First-principles data

Calculations on Sr4AlGaTe8 in Pm with LDA yield a calculated bandgap energy of 0.00 eV.
With HSE06, we obtain for the (11-20) facet of SnAlTi4C2 in P-6m2 (6.2 Å film) a calculated bandgap energy of 0.00 eV.
Calculations on the (10-10) facet of Al6Zn2Ni in P-62m (11.9 Å film) with HSE06 yield a calculated bandgap energy of 0.00 eV.
Calculations on the (0001) facet of GaMg2 in P6_3/mmc (7.2 Å film) with HSE12 yield a calculated bandgap energy of 0.00 eV.
Calculations on the (10-11) facet of SnGaCu in R-3m (11.0 Å film) with HISS yield a calculated bandgap energy of 0.00 eV.
Calculations on the (010) facet of Mg3S2Se in Cc (6.1 Å film) with r2SCAN yield a calculated bandgap energy of 3.36 eV.
With HSE06, we obtain for the (110) facet of CdSiSb2 in I-42d (4.5 Å film) a calculated bandgap energy of 1.06 eV.
With r2SCAN, we obtain for the (001) facet of NbZr3N3 in Cmcm (11.5 Å film) a calculated bandgap energy of 0.00 eV.